amorphous SiO2 with 4.1 OH per nm², dimethylbis(methylcyclopentadienyl)hafnium adsorbed, 1.45 nm² cell
functional: r2SCAN+rVV10
remark: one patch of a glass that a learned potential made; the slab has a lower form
shortest C–H distance between the molecule and the surface (C in the molecule, H in the surface): 1.96 Å
net Bader charge on the adsorbed molecule: 0.07 e